Computed values

With HSE06, we obtain for orthorhombic TaZr2CN2 (No. 44) an average DOS within approximately ±0.2 eV of the Fermi level of 0.250 states/eV per atom.
With WC, we obtain for tetragonal Ti2WIn (No. 123) (+3% axial strain in the [110] direction) a computed electronic band gap of 0.00 eV.
Calculations on tetragonal Cs2RuBrCl5 (No. 107) with MACE-MPA-0 (machine-learned potential) yield a shear modulus (VRH average) of 4.25 GPa, an aggregate Young's modulus Y (VRH) of 10.87 GPa, a highest Gamma-point phonon wavenumber of the calculated cell of 285.3 1/cm, a mixing energy relative to Cs2RuBr6 and Cs2RuCl6 in the Fm-3m structure of 1.913 meV atom⁻¹, a Poisson's ratio from the Hill-averaged bulk and shear moduli of 0.281 and a polycrystalline longitudinal sound velocity of 2.039 km/s.
Calculations on monoclinic Ba2Y2O5 (No. 12) (-4.5% axial strain in the [100] direction) with r2SCAN yield a first-shell Ba bond distance (max.) of 2.885 Å and an avg. transverse strain εT of 1.348 %.